formula & symmetry & case & theory & ionisation energy [eV] \\
\hline
Ca3SeC3 & P-6m2 & (11-20) facet, 10.1 Å film & r²SCAN+D3(BJ)-ATM & 3.30 \\